Computed values

- rutile GeO$_{2}$ [P4$_{2}$/mnm], +1.6% axial strain in the [100] direction: GGA-PBEsol hole mass (harmonic mean over directions) 1.436 m_e, energy relative to the unstrained cell 1.193 meV/atom, uniaxial stress, positive in tension 2.759 GPa
- Ti$_{3}$HfO$_{8}$ [Cm]: MACE-MPA-0 (machine-learned potential) volume 13 Å³/atom
- VTaO$_{5}$ [P2$_{1}$/m], under 6 GPa pressure: r²SCAN+rVV10 hole mass (harmonic mean over directions) 2.412 m_e
- MgZn2O3 [Cmc21], -1% biaxial strain in the (010) plane: GGA-PBE longest distance from O to its first shell of neighbours 2.011 Å, strain normal to the (010) plane 1.039 %
- AlTi [P-6m2], +1% (0001) biaxial strain: PET-OMat-S (machine-learned potential) lowest optical phonon at the zone centre (negative if imaginary) 180.2 cm⁻¹
- NbTiSr$_{2}$O$_{6}$ [P4/mmm], in the Sr$_{2}$ZrNbO$_{6}$ lattice: r²SCAN density of states within about 0.2 eV of the Fermi level 0.237 states/eV per atom
- LaYGa2O6 [Fm-3m]: HSE06@PBE theoretical smallest direct gap 4.791 eV
- Hf$_{2}$MgO$_{5}$ [Cmcm]: GGA-PBE formation energy -3.3 eV/atom
- ZnCd$_{2}$MgS$_{4}$ [Pmmm]: r²SCAN electron effective mass 0.23 m_e
- InGaS2 [P63mc]: PBE+D3(BJ) elastic constant C13 11.21 GPa, elastic constant C33 40.05 GPa, elastic constant C44 10.01 GPa, Poisson's ratio (Hill average) 0.255
- Al$_{2}$YLaO$_{6}$ [R32], -2% axial strain in the [0001] direction: GGA-PBE lattice constant a 5.382 Å, lattice constant c 12.74 Å, density 5.888 g/cm³, mean distance to the nearest neighbour 1.998 Å, shortest distance from La to its first shell of neighbours 2.409 Å, longest distance from La to its first shell of neighbours 2.409 Å
- GaP [F-43m], in the InP lattice: LDA longitudinal speed of sound in a polycrystal 4.674 km/s, transverse speed of sound in a polycrystal 3.360 km/s, elastic Debye temperature 370.5 K [experiment: unstrained GaP (zincblende, F-43m): Debye temperature = 460 K (0 K)]
- HgY [Pm-3m]: vdW-DF-cx density of states within about 0.2 eV of the Fermi level 1.178 states/eV per atom, mean Fermi velocity 3.081 10⁵ m/s
- Zn5S3Te2 [C2], +2% uniaxial strain along [010]: Stillinger-Weber (force field) energy relative to the unstrained cell 2.101 meV/atom, uniaxial stress, positive in tension 1.444 GPa
- ZnNi$_{2}$Si [Fm-3m], in the Ni$_{2}$ZnGe lattice: r²SCAN magnetic moment 0.0 μB/atom
- GaIn$_{2}$BaNaP$_{4}$ [P-42m], -3% axial strain in the [001] direction: GGA-PBE mean transverse strain 0.964 %